## dimer-reconstructed Si(100)-(2×1) surface with each dimer atom capped by one F, etch step (*Ge)SiF3 + F2(g) → *GeF + SiF4(g) (F2 breaking the last Si-Ge back bond; once the site has reacted with 2 F2; Ge in place of three of the site's Si neighbours), 1.18 nm² supercell
r2SCAN+rVV10 results
remark: not checked against measurements
adsorption energy E<sub>ads</sub> prior to reaction, with negative values for exothermic adsorption: -0.14 eV
reaction energy from the separated reactants to the separated products: -6.82 eV

## clean (110) surface of W, reaction Ti(NMe2)4 → Ti(NMe2)3* + NMe2* (dissociative adsorption), 1.13 nm² supercell
rev-vdW-DF2//r2SCAN+rVV10 results
remark: not checked against measurements
E<sub>ads</sub> of the unreacted molecule (negative = bound): -3.28 eV
overall reaction energy, from the separated reactants to the product: -2.97 eV
product energy referenced to the separated reactants, at the energetically preferred site found: -3.79 eV

## adsorbate-free (10-10) surface of wurtzite-type ZnO, reaction SiMe3(NMe2) → SiMe3* + NMe2* (dissociative adsorption), 1.34 nm² supercell
r2SCAN+rVV10 results
remark: not checked against measurements
E<sub>ads</sub> of the unreacted molecule (negative = bound): -1.67 eV
product energy referenced to the separated reactants, at the energetically preferred site found: -1.72 eV

## hydroxylated (0001) surface of α-quartz SiO<sub>2</sub> with 9.7 geminal silanol groups nm⁻², etch step (*O)2SiF(OH) + HCl(g) → (*O)SiClF(OH) + *OH (HCl breaking the Si-O back bond), 1.44 nm² supercell
ωB97M-V//r2SCAN+rVV10 results
remark: not checked against measurements
adsorption energy E<sub>ads</sub> prior to reaction, with negative values for exothermic adsorption: -0.22 eV
reaction energy ΔE<sub>r</sub> from the isolated reactants to the product: 0.78 eV
energy change of reaction from isolated reactants to product, best site found: 0.27 eV

## Ge(111) surface covered with adsorbed chlorine, reaction GeH2(g) + Cl* → GeH2Cl* (insertion in a surface bond) at a surface Ge atom, 1.25 nm² supercell
RPBE//r2SCAN+rVV10 results
remark: not checked against measurements; other bonds change too
E<sub>ads</sub> of the unreacted molecule (negative = bound): -0.20 eV
overall reaction energy, from the separated reactants to the product: -1.57 eV

## NH<sub>2</sub>/NH-terminated β-Si<sub>3</sub>N<sub>4</sub>(0001) (6.0 NH<sub>2</sub>/nm², 6.0 NH/nm²), etch step (*N)2SnF2 + HCl(g) → (*N)SnClF2 + *NH (HCl breaking the Sn-N back bond; once the site has reacted with 1 HF; Sn in place of the reacting Si atom; the site also has a dative bond to *NH2), cell area 1.50 nm²
RPBE//r2SCAN+rVV10 results
remark: not checked against measurements; a lower adsorbed state, with the proton already passed, may exist; a proton is already shared or passed in the adsorbed state
adsorption energy ΔE<sub>ads</sub> of the unreacted species (more negative = more strongly bound): -0.55 eV

## clean GaP(001)-(2×4) in the mixed-dimer model, reaction AsH3(g) → AsH2* + H* (dissociative adsorption; AsH2 goes to the Ga atom and H to the P atom) at the two atoms of one dimer (bare Ga and bare P), 2.36 nm² supercell
HSE06-D3(BJ)//r2SCAN+rVV10 results
remark: not checked against measurements
E<sub>ads</sub> of the unreacted molecule (negative = bound): -0.66 eV
overall reaction energy, from the separated reactants to the product: -1.25 eV

## H-terminated GaN(0001), reaction CH3(g) + H* → CH4(g) (abstraction by a radical) at a surface Ga atom, θ(H) = 3/4, in-plane cell area 1.05 nm²
rev-vdW-DF2//r2SCAN+rVV10 results
remark: not checked against measurements
E<sub>ads</sub> of the unreacted molecule (negative = bound): -0.92 eV
reaction energy from separated reactants to separated products: -1.30 eV
reaction energy to the adsorbed product state, referenced to the separated reactants, before desorption: -1.55 eV
product desorption energy: 0.25 eV

## clean Ge(001)-2x1, Si top layer, reaction Ge2H6(g) → GeH3* + GeH3* (dissociative adsorption; the two halves go to facing atoms of two dimer rows) at whichever two nearby dimer atoms give the lowest path (bare Si and bare Si), 2.56 nm² supercell
r2SCAN+rVV10 results
remark: not checked against measurements
E<sub>ads</sub> of the unreacted molecule (negative = bound): -0.69 eV
product energy referenced to the separated reactants, at the energetically preferred site found: -2.59 eV

## clean (110) surface of AlAs, reaction SiH4(g) → SiH3* + H* (dissociative adsorption; SiH3 goes to the As atom and H to the Al atom) at two bonded surface atoms (bare Al and bare As), cell area 1.36 nm²
r2SCAN+rVV10 results
remark: not checked against measurements
binding energy of the reactant to the surface (negative if bound): -0.45 eV
ΔE from reactants at infinite separation to product: -0.75 eV

## clean InP(110), reaction Mg(C5H5)2(g) → MgC5H5* + C5H5* (dissociative adsorption; MgC5H5 goes to the In atom and C5H5 to the P atom) at two top atoms that surface each other across a trough (bare In and bare P), 1.47 nm² cell
rev-vdW-DF2//r2SCAN+rVV10 results
remark: not checked against measurements
E<sub>ads</sub> of the unreacted molecule (negative = bound): -0.95 eV
overall reaction energy, from the separated reactants to the product: 0.15 eV

## adsorbate-free m-HfO<sub>2</sub>(-111), ligand transfer O* + MoF6 → O-MoF5* + F*, which hands F to a top Hf atom (originally bonded to 6 O), 1.31 nm² supercell
r2SCAN+rVV10 results
remark: not checked against measurements
adsorption energy E<sub>ads</sub> prior to reaction, with negative values for exothermic adsorption: -2.83 eV
reaction energy ΔE<sub>r</sub> from the isolated reactants to the product: -3.05 eV
energy change of reaction from isolated reactants to product, best site found: -3.80 eV

## β2(2×4) reconstruction of otherwise bare GaAs(001), reaction AsH3(g) + CH3* → AsH2* + CH4(g) (exchange with a surface group; the molecule's H atom bonds to the surface group's C atom, and the rest of the molecule stays on the surface) at a surface Ga atom at the trench's edge, neighbouring As site occupied by H, cell area 2.55 nm²
r2SCAN+rVV10 results
remark: not checked against measurements
E<sub>ads</sub> of the unreacted molecule (negative = bound): -0.66 eV
reaction energy from separated reactants to separated products: -0.27 eV
reaction energy to the adsorbed product state, referenced to the separated reactants, before desorption: -0.52 eV
product desorption energy: 0.25 eV

## LaF<sub>3</sub>(0001) surface, ligand transfer F* + SiCl(CH3)3 → Cl* + SiF(CH3)3, which hands Cl to a top La atom (originally bonded to 9 F), 1.33 nm² supercell
rev-vdW-DF2//r2SCAN+rVV10 results
remark: not checked against measurements
adsorption energy E<sub>ads</sub> prior to reaction, with negative values for exothermic adsorption: -0.49 eV
reaction energy from the separated reactants to the separated products: -0.46 eV
reaction energy to the adsorbed products, referenced to the separated reactants, excluding desorption: -0.08 eV

## stepped 4H-SiC(0001) surface with bilayer steps, H-terminated except at the reaction site, reaction C2H4(g) → C2H4* (addition to dangling bonds; one C atom bonds to each site) at an atom of a step's edge and the lower terrace's nearest (bare C and bare Si), 2.62 nm² supercell
r2SCAN+rVV10 results
remark: not checked against measurements
E<sub>ads</sub> of the unreacted molecule (negative = bound): -0.24 eV
overall reaction energy, from the separated reactants to the product: -3.82 eV

## bare Rh(111), reaction HfCl4 → HfCl3* + Cl* (dissociative adsorption), 0.99 nm² cell
r2SCAN+rVV10 results
remark: not checked against measurements; r2SCAN+rVV10's magnetism here may be an artefact
E<sub>ads</sub> of the unreacted molecule (negative = bound): -2.68 eV
overall reaction energy, from the separated reactants to the product: -2.52 eV
product energy referenced to the separated reactants, at the energetically preferred site found: -2.62 eV